First-principles data

Compound  Space group  Case  Functional  Calculated band gap [eV]
Ba4Mg3Ag  #123  -  HSE06  0.00
Ba2N2At  #15  (010) face, slab thickness = 6.6 Å  HSE06  0.00